Computed values

Migration of the magnesium interstitial in zinc-blende GaSb (q=+2) was studied in r2SCAN, where its migration energy barrier for 3D percolation equals 0.66 eV.
Within HSE06, migration of the platinum interstitial in 4H-SiC (q=+2) (remark: this method missed its lab check) is found to have an energy barrier for diffusion within the (0 0 1) plane of 1.95 eV.
Diffusion of titanium-site germanium via titanium vacancies in anatase TiO2 (q=-4) was studied in HSE06 (remark: The r2SCAN search in 96 sites also met a path whose top is at only about 2.0 eV), where its migration energy barrier E_m parallel to the (1 0 -1) plane equals 2.35 eV and its highest saddle-point energy for solute jumps equals 2.35 eV.
Migration of the arsenic interstitial in zinc-blende ZnS (q=+1) was studied in RPA+ on HSE06's orbitals (remark: this method missed its lab check), where its migration energy barrier for 3D percolation equals 0.84 eV.
Within CCSD(T) embedded in RPA+, diffusion of zinc-site aluminum via zinc vacancies in zinc-blende ZnSe (q=-1) (remark: this method missed its lab check) is found to have a migration energy barrier for 3D percolation of 1.44 eV.
Within r2SCAN, migration of the nickel interstitial in wurtzite AlN (q=0) is found to have a migration energy barrier E_m parallel to the (0 0 1) plane of 0.94 eV and an upper bound to the energy barrier for migration in three dimensions of 2.10 eV.
Within RPA+ on r2SCAN's orbitals, diffusion of oxygen-site chlorine via oxygen vacancies in monoclinic ZrO2 (q=+3) (remark: this method missed its lab check) is found to have an energy barrier for diffusion within the (1 0 0) plane of 1.86 eV.
Barium vacancy diffusion in Ba3SrTa2O9 [P6_3/mmc] (ion charge: 2, path: the easiest) was studied in HSE06 on a learned potential's paths, where its migration barrier equals 1.94 eV.
Migration of the tellurium interstitial in MgCd7Te8 [F-43m] (path: the easiest) was studied in r2SCAN+rVV10 on a learned potential's paths, where its migration barrier equals 0.26 eV.
Migration of the lanthanum interstitial in corundum Al2O3 (q=+3) was studied in HSE06 (remark: r2SCAN's barrier changed by -0.49 eV from the smaller supercell to the larger, so it may not be converged in the cell's size; In r2SCAN a form with the displaced host atom further from the guest, or the host further rearranged, lies up to 0.6 eV below the lowest compact form), where its migration energy (E_m) for three-dimensional transport equals 4.25 eV.
S migration by the interstitial mechanism in MnSn2S4 [Imma] (path: the easiest) was studied in r2SCAN on a learned potential's paths, where its migration barrier equals 0.30 eV.
Migration of the iron interstitial in ordered ferroelectric HfZrO4 (q=0, unpaired electrons: 2) was studied in r2SCAN, where its E_m along [1 0 0] equals 1.71 eV, its E_m in the (0 1 0) plane (upper bound) equals 1.89 eV and its upper bound to the energy barrier for migration in three dimensions equals 2.97 eV.
Cu migration by the interstitial mechanism in BAs [F-43m] (zinc-blende, charge +1) was studied in r2SCAN, where its migration energy (E_m) for three-dimensional transport equals 1.16 eV.
Diffusion of fluorine-site oxygen via fluorine vacancies in fluorite-type CaF2 (q=0) was studied in RPA+ on HSE06's orbitals (remark: this method missed its lab check), where its migration energy barrier for 3D percolation equals 1.02 eV.
Within r2SCAN, Ti migration by the vacancy mechanism in MgO [Fm-3m] (rock-salt, on Mg's site, paired with a vacancy of Mg, charge 0) is found to have a migration energy (E_m) for three-dimensional transport of 3.11 eV and a highest saddle-point energy for solute jumps of 3.11 eV.
Within HSE06, migration of the cobalt interstitial in rhombohedral YOF (q=+1, unpaired electrons: 2) (remark: In r2SCAN the search met a form with two or more host atoms on other elements' sites, 1.6 eV under the path's top) is found to have a migration energy barrier E_m parallel to the (0 0 1) plane of 2.14 eV.